compound; symmetry; theory; remark; mixing enthalpy with respect to Pm W3MoS5Se3 and Pm W3MoS5Te3 [meV per atom]
W3MoS5TeSe2; Pm; DFT-PBE; doubtful: it includes the strain energy of another functional's geometry; 0.954
W3MoS5Te2Se; Pm; SevenNet-0 (machine-learned potential); doubtful: it includes the strain energy of another functional's geometry; 3.094